Simulation summary

When gaseous (CH3)3SiCHSi(CH3)3 is calculated with ωB97M-V//ωB97X-D3(BJ) (remark: not checked against measurements), the IE_ad (rearranged cation structure) is 5.96 eV. We ran ωB97M-V//ωB97X-D3(BJ) on gaseous Rh(NH2)(OAc) (name: (acetato)(amido)rhodium) (remark: not checked against measurements) and found that its adiabatic IP is 8.02 eV. We ran PBE0-D3(BJ)//ωB97X-D3(BJ) on gaseous SiN (name: silicon mononitride) and found that its adiabatic IP is 9.93 eV. We ran CCSD(T)//ωB97X-D3(BJ) on gaseous [GaH3]2 (name: gallium trihydride dimer) (remark: not checked against measurements) and found that its adiabatic ionization energy (cation is a weakly bound complex of fragments) is 9.05 eV, its electron affinity (adiabatic, anion rearranged) is 0.65 eV and its vertical electron detachment energy of the rearranged anion is 2.98 eV. We ran r2SCAN-D4//ωB97X-D3(BJ) on gaseous CN (name: cyano radical) and found that its adiabatic IP is 13.90 eV. When gaseous SnCl3(NSi2H6) (name: trichloro(disilylamido)tin) is calculated with B2GP-PLYP-D3(BJ)//ωB97X-D3(BJ) (remark: not checked against measurements; the ion is at best metastable), the adiabatic IP is 9.39 eV. When gaseous Co(O)H2 (name: dihydridooxocobalt) is calculated with ωB97M-V//ωB97X-D3(BJ) (remark: not checked against measurements; unsure, as CCSD(T) disagrees; the double hybrid and the other functionals disagree; a species has a lower, rearranged form; the neutral has a lower form), the IE_ad (rearranged cation structure) is 4.05 eV. We ran ωB97M-V//ωB97X-D3(BJ) on gaseous SiH3CH2SiHCH3 (remark: not checked against measurements) and found that its IE_ad (rearranged cation structure) is 6.12 eV.